Computed values

crystal; case; theory; remark; In 3d XPS binding energy shift vs. the mean over In atoms in the defect-free film [eV]
amorphous In-Ga-O with In:Ga = 3:1; "In atom (with a share of the trapped electrons; neighbours O at 2.09, 2.22, 2.27 and 2.29 Å; nearest metal In at 2.86 Å; 2.52 Å from the defect) at interstitial H (charge -1; as a hydroxyl; nearest metals In at 2.5 Å, In at 2.6 Å, In at 2.8 Å, In at 3.0 Å and In at 3.3 Å)"; LAK ΔSCF on r²SCAN geometries; "not checked against measurements; a learned potential made the glass; it may ionize in a larger cell; metals trap two of the electrons, and in HSE06 such forms are almost never as stable as charge +1; without the cell's charged background, about 0.2 eV higher per unit of positive charge"; -0.27
a-In–Ga–Zn–O with cation ratio In:Ga:Zn = 2:1:3; "In atom (with a share of the trapped electrons; neighbours O at 2.17, 2.31, 2.37 and 2.47 Å; nearest metal Zn at 3.21 Å; 1.79 Å from the defect) at an O vacancy with one H 2.6 Å away (charge -1; as H on metal; the missing O was bonded to 3 In and 1 Zn; the metals nearest to the vacant site are In at 1.8 Å, Zn at 2.3 Å, In at 2.3 Å, In at 2.6 Å and Zn at 2.8 Å)"; HSE06 ΔSCF on r²SCAN geometries; "not checked against measurements; a learned potential made the glass; it may ionize in a larger cell; metals trap two of the electrons, and in HSE06 such forms are almost never as stable as charge +1; without the cell's charged background, about 0.2 eV higher per unit of positive charge"; -0.75